Computed values

InGaZnO4 (space group P2/m, No. 10), W_In–V_In, cations ordered, energetically most favourable configuration at each charge by DD-r2SCAN (remark: the supercell may bias an open shell's anisotropy; not checked against measurements) → rate of change of the formation energy with equibiaxial tensile strain in (001), charge -1, Fermi level at the top of the valence band 99 meV/%, formation energy strain slope, uniaxial tension ∥ [100], q = -1, EF − E_VBM = 0 24 meV/%
rutile SnO2 (space group P42/mnm), Ag on Sn's site, in its lowest form at each charge by DD-r2SCAN (remark: the supercell may bias an open shell's anisotropy; not checked against measurements) → biaxial strain coefficient of the formation energy, (001) plane, tensile strain positive, charge state q = 0 59 meV/%, ∂E_form/∂ε for [100] uniaxial loading with free lateral relaxation, tensile strain positive, charge 0 12 meV/%
β-Ga2O3, N_O–V_Ga, ground-state structure at each charge state q by r²SCAN (remark: the supercell may bias an open shell's anisotropy; not checked against measurements) → rate of change of the formation energy with equibiaxial tensile strain in (001), charge +3, Fermi level at the top of the valence band 98 meV/%, formation energy strain slope, uniaxial tension ∥ [100], q = +3, EF − E_VBM = 0 3 meV/%
α-quartz SiO2 (space group P3221), Pt on Si's site, in its lowest form at each charge by DD-r2SCAN (remark: the spin is unsure; the supercell may bias an open shell's anisotropy; not checked against measurements) → rate of change of the formation energy with equibiaxial tensile strain in (001), charge +1, Fermi level at the top of the valence band 75 meV/%, dE_f/dε for uniaxial stress ∥ [100] (ε > 0 in tension, q = +1, EF = E_VBM, min. over orientations) -6 meV/%, upper limit over orientations of the formation energy vs. tensile strain slope, uniaxial stress along [100], charge +1, Fermi energy at the valence band edge 53 meV/%
alpha-Al2O3 (space group R-3c, No. 167), Mn_Al defect, ground-state structure at each charge state q by DD-r2SCAN (remark: the supercell may bias an open shell's anisotropy; not checked against measurements) → rate of change of the formation energy with equibiaxial tensile strain in (001), charge -1, Fermi level at the top of the valence band -339 meV/%, formation energy strain slope, uniaxial tension ∥ [100], q = -1, EF − E_VBM = 0 -119 meV/%
beta-Si3N4 (space group P63/m), interstitial Ir, in its lowest form at each charge by r²SCAN (remark: the supercell may bias an open shell's anisotropy; not checked against measurements) → rate of change of the formation energy with equibiaxial tensile strain in (001), charge +1, Fermi level at the top of the valence band -74 meV/%, formation energy strain slope, uniaxial tension ∥ [100], q = +1, EF − E_VBM = 0 -21 meV/%
bixbyite In2O3 (space group Ia-3, No. 206), Rh_In defect, ground-state structure at each charge state q by DD-r2SCAN (remark: the supercell may bias an open shell's anisotropy; not checked against measurements) → minimum dE_f/dε over defect orientations for biaxial tensile strain in the (001) plane, q = +2, EF at the VBM 16 meV/%, maximum dE_f/dε over defect orientations for biaxial tensile strain in the (001) plane, q = +2, EF at the VBM 65 meV/%, dE_f/dε for uniaxial stress ∥ [110] (ε > 0 in tension, q = +2, EF = E_VBM, min. over orientations) -3 meV/%, upper limit over orientations of the formation energy vs. tensile strain slope, uniaxial stress along [110], charge +2, Fermi energy at the valence band edge 47 meV/%
hexagonal La2O3 (space group P-3m1), C on O's site, in its lowest form at each charge by DD-r2SCAN (remark: the supercell may bias an open shell's anisotropy; not checked against measurements) → rate of change of the formation energy with equibiaxial tensile strain in (001), charge -1, Fermi level at the top of the valence band -54 meV/%, formation energy strain slope, uniaxial tension ∥ [100], q = -1, EF − E_VBM = 0 -10 meV/%
periclase (MgO), Ag_Mg defect, ground-state structure at each charge state q by r²SCAN (remark: the supercell may bias an open shell's anisotropy; not checked against measurements) → rate of change of the formation energy with equibiaxial tensile strain in (001), charge +1, Fermi level at the top of the valence band -90 meV/%, formation energy strain slope, uniaxial tension ∥ [110], q = +1, EF − E_VBM = 0 -43 meV/%
HfZrO4 (space group Pc), W on Hf's site, an ordered alloy, in its lowest form at each charge by DD-r2SCAN (remark: the supercell may bias an open shell's anisotropy; not checked against measurements) → rate of change of the formation energy with equibiaxial tensile strain in (001), charge +1, Fermi level at the top of the valence band 85 meV/%, formation energy strain slope, uniaxial tension ∥ [100], q = +1, EF − E_VBM = 0 2 meV/%
monoclinic HfO2 (space group P21/c, No. 14), C_O–Si_Hf, ground-state structure at each charge state q by DD-r2SCAN (remark: the supercell may bias an open shell's anisotropy; not checked against measurements) → rate of change of the formation energy with equibiaxial tensile strain in (001), charge +3, Fermi level at the top of the valence band -60 meV/%, formation energy strain slope, uniaxial tension ∥ [100], q = +3, EF − E_VBM = 0 -5 meV/%
monoclinic ZrO2 (space group P21/c), C on O's site next to C on O's site, in its lowest form at each charge by DD-r2SCAN (remark: the supercell may bias an open shell's anisotropy; not checked against measurements) → rate of change of the formation energy with equibiaxial tensile strain in (001), charge +1, Fermi level at the top of the valence band -60 meV/%, formation energy strain slope, uniaxial tension ∥ [100], q = +1, EF − E_VBM = 0 -32 meV/%